Computed values

GaIr2Mg4Si in P-6m2, #187; r2SCAN; computed energy gap including spin-orbit interaction 0.00 eV
CoPd2Pt5 in I4/mmm; r2SCAN; computed energy gap including spin-orbit interaction 0.00 eV
Cu3RhLa2Sb4 in P-4m2, #115; HSE06; computed energy gap including spin-orbit interaction 0.00 eV
SnY4Se2S in Imma, #74; r2SCAN+rVV10; computed energy gap including spin-orbit interaction 0.00 eV
Nb2CBi2 in R-3m, #166; HSE06; computed energy gap including spin-orbit interaction 0.00 eV
Al2CuPt2FeTi2 in P-4m2, #115; r2SCAN; computed energy gap including spin-orbit interaction 0.00 eV
Hg2La3 in I4/mmm, #139; r2SCAN; computed energy gap including spin-orbit interaction 0.00 eV
Zn9Ir2La in I41/amd, #141; r2SCAN; computed energy gap including spin-orbit interaction 0.00 eV